Calculated properties

O vacancy with added N near the Al2O3/In0.5Ga0.5As(110) interface, 0.3 Å into the amorphous Al2O3 from interface 1, the upper (110) face of In0.5Ga0.5As against Al2O3 | HISS (remark: one site in one model; includes a wider rearrangement of the stack; not checked against measurements) | binding energy of N relative to a free N atom (positive if bound), charge state 0 before and after binding: 5.54 eV | energy gain on capture of a neutral N atom from vacuum (Fermi level at the centre of the In0.5Ga0.5As gap, positive if exothermic): 5.54 eV | Eb vs. free N atom (EF = Ec of In0.5Ga0.5As, > 0 if bound): 5.54 eV